According to PBEsol, HgY in Pm-3m (remark: without LO-TO splitting) has a highest zone-center phonon of 101 cm-1. According to WC, Y2C3N6 in C2/m has a volume of 12.5 Å³/atom. At the DD-r2SCANH level, tetragonal Hf2BiKO6 in P4mm shows a theoretical band gap of 5.34 eV. At the HSE06 level, rhombohedral ordered HgS0.75Te0.25 in R3m shows a volume of 28.2 Å³/atom. According to PET-OMAD-S (machine-learned potential), tetragonal zinc diphosphide in I4_122 (remark: without LO-TO splitting) has a highest zone-center phonon of 459 cm-1. According to PET-OMat-S (machine-learned potential), orthorhombic VHf2N3 in Immm (remark: without LO-TO splitting) has a highest zone-center phonon of 567 cm-1. At the r2SCAN level, KAgMgS2 in P2/c shows a mean distance from the Mg site to its 4 nearest neighbours of 2.472 Å. At the r2SCAN level, monoclinic BaSbO3 in C2/m shows a volume of 15.3 Å³/atom. At the HSE06 level, tetragonal TaLiNa2S4 in P-42m (remark: without LO-TO splitting) shows a highest zone-center phonon of 444 cm-1. At the r2SCAN level, RbBaF3 in R3c shows a formation energy of -3.58 eV/atom. According to GW (G0W0@HSE06), rhombohedral ordered Ga0.75Al0.25As0.75P0.25 in R3m has a theoretical smallest direct gap of 2.051 eV. According to PET-MAD-S 1.6 (machine-learned potential), Li2CaCl2Br2 in Cmmm has a lowest optical phonon at the zone centre (negative if imaginary) of -113.3 cm⁻¹. According to PBEsol, Au3TaTe4 in P-43m has an elastic constant C44 of 15.85 GPa, a Poisson's ratio (Hill average) of 0.263, a longitudinal speed of sound in a polycrystal of 2.426 km/s, a transverse speed of sound in a polycrystal of 1.376 km/s and an elastic Debye temperature of 146.9 K. According to LDA, LaBiO2Se in I4mm has an electron effective mass of 0.24 m_e. According to MACE-MPA-0 (machine-learned potential), tetragonal Zr2HfSiO8 in I-42m (pressure: 15 GPa) has a volume of 10.4 Å³/atom. According to PBEsol, monoclinic Y3TiN4 in Pm has a lowest optical phonon at the zone centre (negative if imaginary) of 87.30 cm⁻¹. According to HSE12s, GeSi7C2 in R3m (at 6 GPa) has a density of states within about 0.2 eV of the Fermi level of 0.064 states/eV per atom. According to r2SCAN+SOC, rhombohedral ordered Sn0.4Si0.4Ge0.2 in R3m has a density of states within about 0.4 eV of the Fermi level of 0.045 states/eV per atom and an energy of mixing from Sn2Si3 and Sn2Ge3 in the R3m structure of 10.05 meV/atom. According to PBEsol, rhombohedral MgRb4P2 in R-3m (remark: doubtful) has a static dielectric constant of 9.2. At the r2SCAN level, monoclinic Au3AgC4N4S4 in Pm shows a formation energy of 0.34 eV/atom. According to rVV10, orthorhombic bromine monochloride in Cmcm ((100) biaxial strain, ε∥ = +1%, ε⊥ = 0) (remark: doubtful: it relaxed to a cell whose proportions differ from the given one's by over 8%) has an energy relative to the unstrained cell of 0.749 meV/atom and a mean in-plane stress, positive in tension of 0.443 GPa. At the LDA+SOC level, orthorhombic ordered SrSe0.25S0.75 in Cmmm shows a bulk modulus of 56 GPa. At the HSEsol level, tetragonal GaZn2PtBa in I4mm shows a theoretical band gap of 0.00 eV. At the r2SCAN level, Au2InSi3 in P-4m2 shows a volume of 19.5 Å³/atom. According to optB86b-vdW, orthorhombic ordered ScTiSi0.5Ge0.5 in Imma has a volume of 18.1 Å³/atom. At the Stillinger-Weber (force field) level, orthorhombic ordered HgSe0.75S0.25 in Amm2 (uniaxial strain ε = -1.5% along [010]) shows an energy relative to the unstrained cell of 1.029 meV/atom and a uniaxial stress, positive in tension of -0.753 GPa. According to GFN1-xTB (tight binding), trigonal CGe8Si3 in P3m1 (remark: without LO-TO splitting) has a highest zone-center phonon of 518 cm-1. According to PBEsol, orthorhombic copper antimony ditelluride in Pnma has a bulk modulus of 43 GPa. At the mBEEF level, cubic PdY3Ba in Pm-3m shows a formation energy of -0.28 eV/atom. At the PBEsol level, Ba3SiSe4O in R3m shows an electron effective mass of 0.67 m_e. According to r2SCAN, alpha-cristobalite silica (+1% equibiaxial strain in (001)) has an energy relative to the unstrained cell of 0.067 meV/atom and a mean in-plane stress, positive in tension of 0.556 GPa. At the PBEsol level, monoclinic Zn3AsBr3 in Pm (remark: doubtful) shows a static dielectric constant of 9.0.